Simulation summary

- Ga4Rh2Sc (space group No. 166): DFT-PBEsol bulk modulus 135 GPa